Relaxed structures from a DFT study of a Ga vacancy near the interface of Al2O3 on Ga-terminated GaAs(001)

They can include metastable forms and reference structures, such as a clean host or a free molecule. Learned potentials proposed many of the starting structures, and made any amorphous part.

A periodic cell (Al56As48Ga55H2O95, charge -2, net moment 1 μB), relaxed in r2SCAN:
256
Lattice="11.3358 0 0 0 11.3358 0 -0.0466 0.1965 31.2178" pbc="T T T"
Ga 8.669 8.693 0.159
Ga 2.583 8.806 0.216
Ga 8.159 2.747 0.254
O 1.727 4.093 0.266
Ga 5.793 5.519 0.301
Ga 0.14 11.246 0.298
Ga 5.276 0.465 0.49
Ga 2.868 2.908 0.983
As 9.818 4.294 1.372
As 1.261 7.152 1.463
As 7.068 7.271 1.479
As 4.105 10.051 1.694
As 9.902 10.062 1.729
As 1.339 1.333 1.901
As 6.969 1.466 1.873
As 4.376 4.456 1.938
Ga 8.471 5.751 2.902
Ga 11.23 2.976 2.974
Ga 2.703 5.856 3.023
Ga 11.31 8.544 3.039
Ga 5.621 8.616 2.994
Ga 8.463 0.056 3.186
Ga 5.711 2.984 3.317
Ga 2.795 11.355 3.281
As 1.34 4.361 4.431
As 9.862 7.138 4.428
As 4.176 7.242 4.447
As 9.86 1.577 4.492
As 7.012 9.973 4.516
As 4.213 1.523 4.592
As 7.147 4.45 4.552
As 1.335 9.936 4.568
Ga 11.279 0.119 5.898
Ga 2.755 2.967 5.922
Ga 5.61 5.827 5.881
Ga 11.287 5.769 5.889
Ga 8.464 8.556 5.895
Ga 5.641 0.099 5.968
Ga 8.494 2.974 5.959
Ga 2.805 8.598 5.962
As 1.357 1.524 7.331
As 7.059 1.55 7.339
As 4.207 4.393 7.296
As 1.371 7.179 7.329
As 7.028 7.197 7.338
As 9.873 10.02 7.296
As 9.901 4.376 7.358
As 4.207 10.031 7.363
Ga 8.484 0.114 8.73
Ga 5.621 2.977 8.738
Ga 2.804 5.792 8.747
Ga 11.311 8.634 8.747
Ga 2.789 0.121 8.773
Ga 11.292 2.941 8.769
Ga 8.453 5.78 8.761
Ga 5.635 8.628 8.775
As 4.218 1.558 10.147
As 1.386 4.37 10.126
As 9.877 7.217 10.137
As 7.07 10.063 10.14
As 9.876 1.516 10.174
As 7.039 4.37 10.183
As 4.206 7.217 10.17
As 1.384 10.039 10.2
Ga 11.315 5.797 11.537
Ga 11.305 0.136 11.633
Ga 5.673 0.158 11.557
Ga 8.442 2.917 11.608
Ga 2.779 2.966 11.558
Ga 5.627 5.82 11.602
Ga 8.479 8.647 11.566
Ga 2.82 8.627 11.652
As 9.917 4.35 12.921
As 1.391 1.591 13.009
As 4.17 4.389 12.951
As 1.359 7.169 12.994
As 7.044 7.277 12.977
As 9.884 10.027 13.01
As 4.298 10.106 12.972
As 7.024 1.533 13.069
Ga 8.495 5.793 14.26
Ga 2.847 0.155 14.388
Ga 5.506 2.989 14.42
Ga 0.009 8.639 14.449
Ga -0.006 3.039 14.458
Ga 2.783 5.764 14.454
Ga 5.67 8.719 14.495
Ga 8.474 11.403 14.475
As 6.974 4.505 15.617
As 9.926 7.064 15.739
As 4.09 7.36 15.728
As 1.671 9.883 15.716
As 9.95 1.508 15.803
As 4.133 1.618 15.944
As 1.376 4.386 15.969
As 7.181 10.016 16.04
Ga 8.208 2.867 16.89
Ga 0.355 0.129 16.969
Ga 5.637 6.077 17.051
Ga 5.791 0.352 17.228
Ga 8.484 8.097 17.34
Ga 0.157 6.071 17.406
Ga 2.447 2.742 17.546
O 6.767 7.451 17.764
O 0.959 7.624 17.817
O 6.989 1.726 17.866
O 1.373 1.26 18.167
H 5.108 5.182 18.184
O 8.683 3.643 18.451
O 11.279 10.442 18.455
O 4.715 11.111 18.696
O 11.263 4.997 18.896
O 9.358 7.863 18.903
Al 0.735 8.899 18.916
O 2.924 3.834 18.955
O 4.436 7.978 19.049
Al 6.189 7.976 19.367
Al 7.522 2.384 19.518
O 2.168 9.942 19.455
Al 1.091 11.433 19.617
Al 9.964 3.893 19.698
Al 3.906 9.644 19.794
Al 5.192 0.653 20.143
O 6.361 3.654 20.076
Al 1.357 4.686 20.131
O 2.032 6.502 20.235
O 6.908 0.74 20.31
Al 4.242 3.88 20.281
O 6.208 9.461 20.316
O 9.11 2.297 20.351
O 0.262 3.15 20.391
Al 3.721 6.944 20.387
O 7.214 6.923 20.373
O 4.871 5.606 20.635
Al 8.861 7.604 20.561
O 0.129 8.528 20.603
O 4.363 2.099 20.785
O 8.938 4.978 20.82
Al 6.95 5.201 20.775
O 10.91 11.255 20.801
O 1.847 0.965 21.034
O 8.773 9.335 21.104
Al 7.406 10.513 21.203
O 4.238 10.919 21.234
O 2.729 4.242 21.315
O 3.776 8.465 21.296
Al 9.781 1.127 21.38
Al 0.785 7.051 21.393
Al 10.459 9.707 21.528
O 0.232 5.37 21.576
Al 0.951 2.32 21.739
Al 3.361 1.124 21.912
O 9.755 7.167 22.119
O 8.569 0.259 22.238
Al 9.91 5.318 22.34
Al 4.929 9.328 22.353
O 6.747 5.203 22.554
O 10.799 1.843 22.659
O 6.459 10.316 22.831
O 2.174 2.612 22.999
Al 2.92 4.536 23.047
O 3.453 6.395 23.025
O 1.047 7.644 23.049
O 5.958 7.874 23.015
Al 5.29 6.147 23.219
O 6.66 2.069 23.265
O 9.006 3.831 23.295
O 10.744 9.646 23.307
O 3.984 0.735 23.529
Al 7.218 3.771 23.476
O 4.587 4.249 23.573
Al 7.638 0.333 23.75
O 3.674 9.35 23.726
Al 10.623 7.598 23.779
Al 2.657 7.793 23.799
Al 9.825 2.446 24.007
O 10.603 5.799 24.01
Al 7.113 8.818 24.059
Al 5.314 1.599 24.273
O 1.454 0.635 24.389
Al 0.33 10.624 24.487
O 1.943 4.433 24.59
O 8.209 10.163 24.561
Al 3.017 10.841 24.565
Al 1.503 2.522 24.678
O 8.694 7.779 24.707
O 8.737 1.379 24.851
O 11.119 3.044 25.024
O 5.296 6.223 25.016
O 6.79 4.141 25.145
O 1.687 9.677 25.119
O 6.395 0.471 25.228
Al 4.974 4.412 25.335
Al 10.875 4.788 25.38
O 4.667 2.607 25.537
O 2.289 7.15 25.522
Al 9.422 9.34 25.505
O 10.952 8.115 25.578
O 6.085 8.918 25.612
O 10.537 10.74 25.829
Al 2.224 5.43 26.034
O 3.956 11.353 26.027
O 9.38 5.093 26.333
Al 5.827 7.276 26.284
Al 1.275 8.411 26.258
Al 7.766 1.138 26.414
O 2.027 2.293 26.433
Al 5.632 10.48 26.372
Al 8.94 7.056 26.486
Al 3.701 1.708 26.634
O 3.755 4.83 26.629
Al 7.575 4.534 26.677
O 0.597 5.211 26.77
O 7.312 6.454 26.807
O 7.917 2.761 27.061
O 8.831 8.879 27.114
Al 10.509 11.051 27.548
O 4.601 7.187 27.559
O 6.649 11.475 27.631
O 9.049 0.652 27.824
Al 0.85 2.261 27.804
O 6.06 4.483 27.823
O 2.071 8.957 27.789
O 4.844 9.786 27.876
O 0.677 0.514 28.024
O 10.673 3.127 28.025
O 9.918 6.884 27.999
Al 10.408 5.147 28.084
O 4.358 1.674 28.25
Al 4.524 5.489 28.232
Al 9.008 2.643 28.445
Al 3.747 8.49 28.388
O 10.991 9.661 28.504
O 8.657 4.489 28.796
Al 9.634 8.514 28.75
Al 4.851 11.294 28.755
Al 1.416 10.32 28.898
O 3.083 5.295 29.141
O 1.839 2.789 29.168
Al 7.692 11.44 29.213
Al 6.976 4.865 29.285
O 3.025 11.261 29.285
Al 3.139 1.684 29.549
O 0.121 5.339 29.574
O 5.72 6.059 29.714
O 8.416 9.827 29.722
Al 1.721 4.543 29.799
O 8.283 1.832 29.895
O 3.532 8.418 30.078
O 6.01 11.434 30.094
H 10.78 0.953 30.389
O 9.78 7.71 30.47
O 1.173 10.123 30.692
O 6.896 4.226 30.926
O 3.938 1.955 31.073
Ga 10.864 6.249 31.12

A periodic cell (Al56As48Ga55H2O95, charge -2, net moment 1 μB), relaxed in r2SCAN:
256
Lattice="11.3358 0 0 0 11.3358 0 -0.0466 0.1965 31.2178" pbc="T T T"
O 1.75 4.129 0.224
Ga 8.673 8.7 0.161
Ga 2.605 8.816 0.203
Ga 8.155 2.767 0.277
Ga 5.776 5.549 0.31
Ga 0.148 11.248 0.286
Ga 5.265 0.486 0.483
Ga 2.86 2.927 0.96
As 9.82 4.307 1.37
As 1.271 7.168 1.46
As 7.064 7.283 1.485
As 4.104 10.063 1.687
As 9.904 10.069 1.725
As 1.333 1.349 1.883
As 6.959 1.466 1.876
As 4.363 4.462 1.941
Ga 8.458 5.747 2.905
Ga 11.213 2.971 2.977
Ga 2.688 5.851 3.03
Ga 11.296 8.541 3.038
Ga 5.607 8.619 2.996
Ga 8.448 0.048 3.186
Ga 2.774 0.02 3.268
Ga 5.691 2.977 3.317
As 1.318 4.352 4.432
As 9.845 7.129 4.424
As 4.155 7.24 4.446
As 9.841 1.568 4.49
As 6.994 9.965 4.519
As 4.191 1.511 4.586
As 7.128 4.44 4.55
As 1.318 9.932 4.561
Ga 11.249 0.098 5.897
Ga 2.725 2.942 5.919
Ga 11.252 5.747 5.891
Ga 5.577 5.808 5.877
Ga 8.432 8.532 5.896
Ga 5.609 0.081 5.969
Ga 8.463 2.954 5.961
Ga 2.771 8.583 5.965
As 1.325 1.498 7.328
As 7.025 1.525 7.339
As 4.172 4.367 7.288
As 1.331 7.156 7.326
As 6.991 7.169 7.336
As 9.84 9.992 7.288
As 9.866 4.351 7.363
As 4.172 10.012 7.364
Ga 8.44 0.07 8.725
Ga 5.58 2.952 8.736
Ga 2.747 5.743 8.739
Ga 11.256 8.596 8.749
Ga 2.745 0.091 8.779
Ga 11.25 2.9 8.769
Ga 8.404 5.743 8.767
Ga 5.582 8.586 8.773
As 4.163 1.545 10.144
As 1.326 4.332 10.135
As 9.819 7.18 10.146
As 7.023 10.011 10.129
As 9.832 1.467 10.165
As 6.993 4.33 10.193
As 4.143 7.159 10.154
As 1.332 9.995 10.194
Ga 5.62 0.121 11.517
Ga 11.246 0.079 11.631
Ga 2.722 2.94 11.58
Ga 8.404 2.859 11.607
Ga 11.231 5.74 11.552
Ga 5.554 5.77 11.604
Ga 2.734 8.54 11.633
Ga 8.4 8.585 11.585
As 4.25 10.016 12.879
As 1.326 1.537 13.006
As 6.979 1.465 13.037
As 4.12 4.349 12.986
As 9.835 4.305 12.952
As 1.276 7.09 13.019
As 6.977 7.192 12.996
As 9.831 9.955 13.014
Ga 8.295 5.61 14.34
Ga 2.778 11.343 14.279
Ga 5.519 2.942 14.414
Ga 11.272 2.998 14.468
Ga 2.745 5.731 14.508
Ga 11.188 8.494 14.486
Ga 5.606 8.669 14.452
Ga 8.441 11.362 14.451
As 3.772 7.645 15.662
As 1.533 9.824 15.669
As 4.109 1.425 15.763
As 9.85 1.51 15.811
As 6.704 4.52 15.782
As 9.703 6.936 15.81
As 1.375 4.296 16.015
As 7.116 9.968 15.999
Ga 0.261 0.131 16.926
Ga 8.071 2.906 16.861
Ga 5.733 0.285 17.188
Ga 2.578 2.495 17.388
Ga 0.089 5.982 17.353
Ga 8.214 8.09 17.38
Ga 4.833 6.886 17.629
O 0.738 7.603 17.799
O 6.892 1.703 17.894
O 1.342 1.197 18.116
O 6.584 7.556 18.132
H 4.684 5.454 18.204
O 11.094 10.493 18.418
O 8.65 3.62 18.46
O 3.616 3.318 18.584
O 4.744 10.946 18.665
O 9.46 8.185 18.815
Al 11.273 8.767 18.76
O 11.215 5.051 18.982
O 4.305 7.907 19.202
Al 7.52 2.347 19.484
O 2.045 9.93 19.457
Al 1.059 11.352 19.553
Al 9.999 3.794 19.666
Al 3.678 9.548 19.816
Al 6.109 7.678 19.911
Al 5.247 0.479 20.078
Al 4.447 3.572 20.059
O 6.375 3.746 20.112
O 6.953 0.63 20.304
O 9.132 2.216 20.273
Al 1.243 4.807 20.262
O 1.873 6.569 20.326
O 0.354 3.157 20.363
O 7.652 6.853 20.387
Al 9.133 7.765 20.546
O 11.208 8.521 20.594
O 6.174 9.292 20.668
O 4.508 1.951 20.789
Al 7.305 5.169 20.841
Al 3.559 6.869 20.811
O 10.923 11.294 20.811
O 9.109 4.764 20.931
O 5.273 6.297 20.947
O 1.877 0.923 20.997
O 3.058 4.422 20.964
O 8.805 9.364 21.245
O 4.245 10.844 21.196
Al 7.414 10.493 21.317
Al 9.764 1.129 21.392
O 3.612 8.53 21.404
Al 0.593 7.081 21.48
Al 10.477 9.822 21.641
Al 0.941 2.224 21.697
Al 3.418 1.011 21.813
O 0.372 5.27 21.791
O 9.959 7.08 22.102
O 8.599 0.276 22.293
Al 4.994 9.357 22.283
Al 9.999 5.23 22.459
O 10.797 1.863 22.643
O 6.974 5.215 22.583
O 2.172 2.797 22.819
Al 2.992 4.528 22.841
O 3.413 6.414 22.765
O 6.473 10.415 22.931
Al 5.422 6.19 22.952
O 6.049 7.941 23.013
O 1.046 7.739 23.06
O 6.728 2.09 23.273
O 4.683 4.317 23.343
O 9.078 3.835 23.426
O 10.796 9.769 23.372
O 4.004 0.771 23.458
Al 7.286 3.775 23.53
Al 2.727 7.843 23.665
O 3.745 9.388 23.738
Al 7.678 0.382 23.808
Al 10.67 7.601 23.88
Al 9.911 2.438 24.063
O 10.655 5.818 24.097
Al 7.135 8.908 24.07
Al 5.34 1.612 24.225
O 1.519 0.76 24.294
O 2.167 4.468 24.52
Al 0.397 10.753 24.526
Al 3.087 10.891 24.533
Al 1.626 2.646 24.607
O 8.253 10.21 24.613
O 8.818 7.827 24.689
O 5.226 6.285 24.816
O 8.793 1.413 24.903
O 11.227 3.101 25.001
O 6.733 4.163 25.147
Al 4.919 4.49 25.149
O 1.75 9.827 25.158
O 6.429 0.551 25.256
O 4.581 2.68 25.374
O 2.368 7.215 25.415
Al 10.862 4.797 25.462
Al 9.511 9.398 25.515
O 11.053 8.201 25.601
O 6.104 8.96 25.597
O 10.587 10.828 25.854
Al 2.292 5.493 25.966
O 4.018 11.43 25.984
Al 5.766 7.287 26.144
Al 1.386 8.477 26.208
O 2.062 2.352 26.398
O 9.367 5.101 26.387
Al 5.666 10.522 26.369
Al 7.798 1.179 26.454
Al 8.902 7.108 26.494
Al 3.738 1.785 26.586
O 3.838 4.9 26.574
Al 7.529 4.561 26.664
O 0.677 5.254 26.729
O 7.267 6.479 26.666
O 7.934 2.811 27.083
O 8.861 8.916 27.101
O 4.629 7.227 27.505
Al 10.546 11.115 27.577
O 6.684 11.505 27.641
O 9.078 0.703 27.848
Al 0.883 2.32 27.764
O 2.116 8.99 27.773
O 6.115 4.521 27.868
O 4.86 9.836 27.855
O 0.718 0.572 28.023
O 10.691 3.173 28.005
O 9.874 6.911 28.005
Al 10.367 5.181 28.139
O 4.392 1.728 28.205
Al 4.579 5.533 28.203
Al 3.791 8.521 28.373
Al 9.03 2.679 28.471
O 11.015 9.71 28.512
Al 4.873 11.343 28.736
Al 9.655 8.56 28.754
O 8.703 4.51 28.893
Al 1.457 10.359 28.886
O 1.872 2.85 29.126
O 3.127 5.339 29.098
Al 7.708 11.47 29.236
Al 7.007 4.89 29.337
O 3.057 11.315 29.257
Al 3.167 1.741 29.509
O 0.149 5.397 29.559
O 5.756 6.109 29.722
O 8.43 9.85 29.72
Al 1.757 4.6 29.761
O 8.291 1.858 29.912
O 3.563 8.446 30.06
O 6.017 11.467 30.089
H 10.776 0.938 30.37
O 9.803 7.738 30.47
O 1.213 10.15 30.677
O 3.945 1.987 31.049
O 6.873 4.236 30.96
Ga 10.886 6.272 31.129

A periodic cell (Al56As48Ga55H2O95, charge -1), relaxed in r2SCAN:
256
Lattice="11.3358 0 0 0 11.3358 0 -0.0466 0.1965 31.2178" pbc="T T T"
Ga 8.666 8.697 0.167
Ga 2.576 8.828 0.234
Ga 8.163 2.752 0.28
O 1.751 4.111 0.251
Ga 5.788 5.516 0.341
Ga 0.129 11.265 0.311
Ga 5.27 0.48 0.491
Ga 2.868 2.909 0.976
As 9.811 4.302 1.386
As 1.256 7.163 1.469
As 7.059 7.278 1.488
As 4.099 10.067 1.696
As 9.89 10.068 1.734
As 1.333 1.345 1.903
As 6.956 1.468 1.881
As 4.361 4.45 1.96
Ga 8.449 5.747 2.922
Ga 11.213 2.972 2.989
Ga 2.679 5.851 3.035
Ga 5.6 8.62 3
Ga 11.287 8.54 3.05
Ga 8.44 0.048 3.195
Ga 5.69 2.974 3.337
Ga 2.774 11.353 3.29
As 1.308 4.361 4.44
As 9.834 7.134 4.439
As 4.141 7.247 4.443
As 9.829 1.574 4.493
As 6.982 9.971 4.523
As 4.185 1.517 4.606
As 7.117 4.447 4.567
As 1.311 9.929 4.573
Ga 11.238 0.104 5.893
Ga 2.713 2.957 5.929
Ga 5.558 5.825 5.877
Ga 11.243 5.751 5.904
Ga 8.42 8.546 5.903
Ga 5.607 0.088 5.983
Ga 8.456 2.961 5.971
Ga 2.767 8.582 5.978
As 1.307 1.507 7.323
As 4.151 4.398 7.293
As 1.324 7.158 7.341
As 6.966 7.189 7.336
As 9.826 10.013 7.292
As 7.019 1.539 7.355
As 9.855 4.358 7.375
As 4.169 10.019 7.372
Ga 8.446 0.097 8.744
Ga 5.564 2.986 8.724
Ga 11.245 8.611 8.738
Ga 2.735 0.107 8.762
Ga 11.231 2.892 8.777
Ga 2.728 5.752 8.773
Ga 8.374 5.761 8.751
Ga 5.585 8.615 8.794
As 4.139 1.579 10.114
As 9.788 7.204 10.115
As 9.824 1.485 10.215
As 1.308 4.303 10.153
As 6.981 4.348 10.189
As 4.128 7.2 10.174
As 1.31 10.028 10.178
As 7.035 10.045 10.156
Ga 5.64 0.224 11.478
Ga 11.142 5.702 11.485
Ga 2.69 2.894 11.613
Ga 8.373 2.893 11.64
Ga 5.549 5.798 11.585
Ga 2.708 8.605 11.624
Ga 8.445 8.63 11.603
Ga 11.261 0.088 11.667
As 4.217 10.181 12.828
As 4.12 4.341 12.94
As 1.177 7.084 12.895
As 9.809 4.321 12.99
As 7 7.222 12.965
As 1.298 1.518 13.116
As 6.955 1.505 13.082
As 9.855 9.998 13.092
Ga 5.65 8.818 14.246
Ga 2.61 5.674 14.302
Ga 2.878 0.141 14.433
Ga 8.268 5.636 14.367
Ga 8.519 0.172 14.527
Ga 5.515 3.03 14.457
Ga 11.184 8.431 14.483
Ga 11.129 2.924 14.566
As 3.755 7.641 15.227
As 1.962 9.404 15.498
As 6.662 4.63 15.845
As 4.067 1.666 15.948
As 1.338 4.341 15.95
As 9.62 6.998 15.906
As 7.054 10.018 15.932
As 9.894 1.45 16.045
Ga 8.135 2.968 16.777
Ga 5.781 0.407 17.101
Ga 0.059 5.933 17.304
Ga 4.548 7.103 17.429
Ga 7.911 8.123 17.392
Ga 2.381 2.72 17.639
O 6.907 1.766 17.855
H 4.168 5.686 17.875
Ga 1.882 9.132 17.87
O 0.646 7.617 17.97
O 6.265 7.599 18.196
O 1.443 1.367 18.329
O 3.681 8.525 18.251
O 0.129 10.182 18.281
O 8.674 3.667 18.43
O 4.87 11.074 18.621
Al 10.826 8.67 18.777
O 11.26 5.011 18.918
O 9.143 8.156 18.904
O 2.928 3.906 19.022
Al 7.584 2.398 19.412
Al 1.015 11.403 19.402
O 2.266 10.124 19.479
Al 10.032 3.811 19.645
Al 3.965 9.72 19.561
Al 5.312 0.677 20.009
Al 5.969 7.611 19.995
O 6.393 3.686 20.076
Al 1.401 4.705 20.1
O 9.168 2.257 20.248
Al 4.425 3.92 20.155
O 7.001 0.715 20.293
O 1.941 6.582 20.282
O 0.366 3.15 20.405
O 5.068 5.893 20.361
O 7.466 6.816 20.506
O 6.343 9.322 20.543
O 4.386 2.08 20.63
O 11.147 8.455 20.56
O 10.847 11.258 20.638
Al 8.931 7.734 20.695
Al 7.255 5.091 20.827
O 4.256 8.251 20.789
O 9.072 4.799 20.89
Al 3.533 6.547 21.006
O 1.828 0.83 21.132
O 4.372 10.863 21.09
Al 9.782 1.134 21.336
O 3.1 4.608 21.308
O 8.816 9.374 21.321
Al 7.459 10.552 21.269
Al 0.613 7.035 21.381
O 0.337 5.29 21.648
Al 10.507 9.814 21.586
Al 3.449 0.976 21.698
Al 0.952 2.208 21.726
Al 5.12 9.323 22.122
O 9.843 7.059 22.151
O 8.599 0.326 22.268
Al 10.019 5.21 22.398
O 10.803 1.798 22.642
O 6.79 5.159 22.557
O 2.102 2.812 22.919
O 3.571 6.64 22.851
O 6.506 10.37 22.889
O 1.045 7.682 22.987
O 6.08 7.881 22.984
Al 2.928 4.453 23.064
O 6.694 2.109 23.282
Al 5.404 6.188 23.289
O 10.845 9.776 23.299
O 4.027 0.808 23.365
O 9.059 3.82 23.362
O 3.707 9.403 23.393
Al 7.277 3.774 23.546
O 4.595 4.421 23.603
Al 7.69 0.359 23.79
Al 10.648 7.538 23.831
Al 2.638 7.941 23.769
Al 9.88 2.414 24.022
O 10.694 5.76 24.053
Al 7.162 8.882 24.059
Al 5.336 1.591 24.243
O 1.562 0.693 24.339
Al 3.12 10.882 24.375
Al 0.441 10.686 24.477
O 2.025 4.477 24.626
O 8.29 10.186 24.578
Al 1.554 2.581 24.661
O 8.808 7.795 24.698
O 8.785 1.388 24.887
O 1.835 9.646 24.945
O 11.171 3.044 25.02
O 5.316 6.298 25.048
O 6.44 0.511 25.231
O 6.801 4.191 25.182
Al 4.991 4.46 25.37
Al 10.895 4.769 25.441
O 4.631 2.639 25.45
O 2.357 7.184 25.464
O 11.059 8.172 25.545
Al 9.528 9.374 25.502
O 6.12 8.961 25.594
O 10.672 10.762 25.841
O 4.014 11.375 25.875
Al 2.263 5.479 26.066
Al 1.366 8.47 26.205
Al 5.862 7.338 26.317
Al 7.807 1.157 26.445
O 2.046 2.31 26.415
O 9.398 5.119 26.353
Al 5.67 10.525 26.36
Al 8.965 7.094 26.508
Al 3.711 1.703 26.575
Al 7.6 4.566 26.726
O 3.793 4.874 26.654
O 0.637 5.235 26.787
O 7.34 6.505 26.815
O 7.933 2.786 27.073
O 8.901 8.915 27.095
O 4.632 7.242 27.576
Al 10.557 11.086 27.565
O 6.694 11.487 27.626
O 2.101 9.036 27.729
O 9.091 0.68 27.818
Al 0.874 2.304 27.798
O 6.075 4.528 27.835
O 4.837 9.845 27.831
O 0.714 0.559 28.042
O 10.687 3.163 28.02
O 9.951 6.92 28
Al 10.414 5.181 28.118
O 4.371 1.669 28.187
Al 4.538 5.547 28.267
Al 3.754 8.544 28.375
Al 9.027 2.666 28.459
O 11.025 9.698 28.525
O 8.652 4.523 28.79
Al 9.669 8.551 28.77
Al 4.861 11.315 28.766
Al 1.443 10.359 28.921
O 1.883 2.85 29.135
O 3.045 5.404 29.102
Al 7.712 11.456 29.229
Al 6.973 4.878 29.318
O 3.047 11.297 29.286
Al 3.164 1.726 29.518
O 0.115 5.36 29.594
O 5.7 6.058 29.744
O 8.432 9.839 29.713
Al 1.732 4.594 29.794
O 8.293 1.848 29.895
O 3.499 8.491 30.05
O 6.024 11.45 30.091
H 10.77 0.961 30.391
O 9.786 7.725 30.473
O 1.186 10.16 30.705
O 6.898 4.231 30.944
O 3.96 1.988 31.042
Ga 10.863 6.264 31.15
